Task: estimate the r²SCAN result for HfO₈Ti₂W in #21 (under biaxial strain of +3% in the (001) plane).
Answer: total magnetic moment per atom 0.17 μ_B/atom

Task: estimate the HSE result for rubidium tetrachloroferrate(III) in #123.
Answer: total magnetic moment per atom 0.00 μ_B/atom